r²SCAN predicts that a slab model of the (001) surface of Au₂Sc (approx. thickness 13 Å, Ag instead of the outermost Au) has a work function Φ of 4.30 eV.

GGA-PBEsol gives the (100) face of Ni₂GeSi (P2₁) (thickness t = 9.2 Å) a work function Φ of 4.67 eV.